First-principles data

We ran rev-vdW-DF2 on the reaction Ru(dmbd)(CO)3* → Ru(CO)3* + dmbd* on Ru(0001) precovered with 7.5 NH per nm² (1.59 nm² cell, dmbd: 2,3-dimethylbutadiene) (remark: this method missed its lab check on clean surfaces' barriers; a lower path may have been missed; only an estimate, as no saddle converged) and found that its activation barrier from the adsorbed reactant is 1.28 eV and its energy of the transition state relative to the gas-phase reactant is -1.68 eV.
We ran optB88-vdW//rev-vdW-DF2 on the dissociation of adsorbed SiF4 into adsorbed SiF3 and F on Mo(111) (remark: the same calculation in rev-vdW-DF2 missed its lab check; DFT didn't follow the whole path) and found that its activation barrier from the adsorbed reactant is 0.09 eV and its energy of the transition state relative to the gas-phase reactant is -0.30 eV.